Computed values

[DFT-r2SCAN] D019 Ir3W, (0001) face, 6.6 Å film: surface formation energy = 2.74 J/m²
[DFT-HSE06] AlIn4As3Sb2 (R3m), (11-20) face, 6.5 Å film (remark: doubtful: it includes the strain energy of another functional's geometry): surface formation energy = 0.49 J/m²
[DFT-PBEsol] Au3Hf2 (P4/nmm), (100) face, 8.8 Å film: surface formation energy = 2.14 J/m²
[Stillinger-Weber (force field)] Hg2CdSeTe2 (Imm2), (100) face, 11.3 Å film: surface formation energy = 0.51 J/m²